{"formula": "InGa2Al4N7", "sg": "R3m", "case": "neutral Al vacancy (site 4 of 4), 42-atom cell", "xc": "DFT-r2SCAN", "remark": "doubtful: the moment doesn't fit the electron count, so bands are partly filled on this k-mesh", "net spin moment of the cell [μB]": 2.75, "largest spin moment on one atom [μB]": 0.651}
{"formula": "B2 Ba2 Cl1 O6 Y1", "sg": "P21/m, No. 11", "case": "neutral missing B atom (site 1 of 2), 48-atom cell", "xc": "r2SCAN+rVV10", "net spin moment of the cell [μB]": 1, "largest spin moment on one atom [μB]": 0.334}
{"formula": "orthorhombic MgSiN2", "sg": "Pna21", "case": "Lu substituting for Mg, 1 in 8", "xc": "optB86b-vdW", "net spin moment of the cell [μB]": 0.925, "largest spin moment on one atom [μB]": 0.295}
{"formula": "pentafluorophenylsilver", "sg": "Cmcm, No. 63", "case": "B incorporated on the C sublattice (site 1 of 4), 4.17% B", "xc": "rev-vdW-DF2", "net spin moment of the cell [μB]": 1, "largest spin moment on one atom [μB]": 0.147}